Simulation summary

RPBE predicts that an isolated Cu adatom on 2 ML of pseudomorphic Ir on Rh(111) (remark: the same calculation in r2SCAN+rVV10 missed its lab check on metal adatoms; the added element's arrangement is assumed) has an adsorption energy relative to the free atom (negative = bound) of -2.824 eV.

r2SCAN+rVV10 gives a W monomer on Al(111) (remark: this method missed its lab check on metal adatoms; functionals disagree on its spin) an adsorption energy relative to the free atom (negative = bound) of -3.652 eV.

RPBE predicts that a single Ir adatom on Ir(111) with Ti in a quarter of its top layer (remark: the same calculation in r2SCAN+rVV10 missed its lab check on metal adatoms; the added element's arrangement is assumed) has an adsorption energy relative to the free atom (negative = bound) of -5.342 eV.

r2SCAN+rVV10 gives a single Ru adatom on Cu(111) with Mo in a quarter of its top layer (remark: this method missed its lab check on metal adatoms; the adatom is metastable, as it's lower once it enters or rearranges the surface; the added element's arrangement is assumed) an adsorption energy relative to the free atom (negative = bound) of -4.970 eV.

RPBE gives a single Zn adatom on Mo(110) (remark: the same calculation in r2SCAN+rVV10 missed its lab check on metal adatoms) an adsorption energy relative to the free atom (negative = bound) of -1.128 eV.

PBEsol gives a single W adatom on Re(0001) (remark: the same calculation in r2SCAN+rVV10 missed its lab check on metal adatoms) an adsorption energy relative to the free atom (negative = bound) of -7.239 eV.

PBEsol gives a single Mg adatom on Ru(0001) (remark: the same calculation in r2SCAN+rVV10 missed its lab check on metal adatoms) an adsorption energy relative to the free atom (negative = bound) of -2.605 eV.

rev-vdW-DF2 gives a single silver adatom on bare TiN(111) ending in Ti (remark: the same calculation in r2SCAN+rVV10 missed its lab check on metal adatoms; the program warned about an electronic state) an adsorption energy relative to the free atom (negative = bound) of -3.078 eV.

RPBE predicts that a single Cu adatom on two layers of pseudomorphic Mo on Ta(110) (remark: the same calculation in r2SCAN+rVV10 missed its lab check on metal adatoms; the added element's arrangement is assumed) has an adsorption energy relative to the free atom (negative = bound) of -2.862 eV.

PBEsol predicts that the Cu monomer on monolayer MoS2 (remark: the same calculation in r2SCAN+rVV10 missed its lab check on metal adatoms) has an adsorption energy relative to the free atom (negative = bound) of -1.797 eV.

r2SCAN+rVV10 predicts that a single molybdenum adatom on the clean (001) face of tetragonal W2N isostructural with β-Mo2N (remark: this method missed its lab check on metal adatoms; the adatom is metastable, as it's lower once it enters or rearranges the surface; the slab's magnetism may be an artefact; the surface is metastable, as it has a lower form) has an adsorption energy relative to the free atom (negative = bound) of -4.172 eV.

rev-vdW-DF2 gives a single Ti_ad on bare, dimerized Si(100) (buckled, p(2×2)) (remark: the same calculation in r2SCAN+rVV10 missed its lab check on metal adatoms) an adsorption energy relative to the free atom (negative = bound) of -5.411 eV.

r2SCAN+rVV10 gives a single Ru adatom on Co(0001) with In in a quarter of its top layer (remark: this method missed its lab check on metal adatoms; the adatom is metastable, as it's lower once it enters or rearranges the surface; the added element's arrangement is assumed) an adsorption energy relative to the free atom (negative = bound) of -5.221 eV.

rev-vdW-DF2 gives a single Pt adatom on bare NiSi(010), in the setting Pnma, whose b is the shortest axis (remark: the same calculation in r2SCAN+rVV10 missed its lab check on metal adatoms; the thin slab distorts; the surface is metastable, as it has a lower form) an adsorption energy relative to the free atom (negative = bound) of -6.790 eV.